DFT results

| Crystal | Symmetry | Case | Functional | Remark | Result |
|---|---|---|---|---|---|
| PtNi3 | R-3m | Pd substituting for Ni (site 1 of 3), 4.17% Pd | GGA-PBEsol | - | unit-cell parameter a 2.606 Å; length of lattice vector c 49.05 Å; average distance from the dopant site to its 12 nearest neighbors 2.560 Å; ΔV/V (per-atom volumes) 1.015 % |
| 1T-TiSSe | - | nanosheet, 4L | rev-vdW-DF2 | - | mean nearest-neighbour distance 2.461 Å; height difference Δz between the highest and lowest atoms 20.66 Å; average interlayer distance d 5.896 Å |
| orthorhombic ordered Mg0.6Zn0.4O(010) | No. 71 | 8.5 Å slab | rigid-ion Morse (force field) | - | surface formation energy 1.07 J/m^2 |
| hexagonal La2Si3O9 | No. 176 | Al dopant on a Si site (Al_Si), 1 out of 6 | LDA | - | calculated largest energy gap near the Fermi level 4.447 eV; calculated E_LUMO − E_HOMO 0.000 eV |
| monoclinic ordered In0.75Ga0.25P0.125As0.875 | No. 6 | Mg dopant on a Ga site (Mg_Ga) (next to 3 As and 1 P), 1 out of 4 | LDA | doubtful: it includes the strain energy of another functional's geometry | substitution energy 0.17 eV |
| trigonal TaMoN2 | No. 164 | Sn dopant on a Mo site (Sn_Mo) (site 1 of 2), 1 out of 8 | GGA-PBE | - | substitution energy 4.31 eV |
| WSeTe | P-3m1 | sheet, 2 layers | rev-vdW-DF2 | - | ionization potential (IP) 4.37 eV |
| Ta4CN2 | I4/mmm | O substituting for N, 25% O | LDA | - | average DOS within approximately ±0.4 eV of the Fermi level 0.397 states/eV per atom |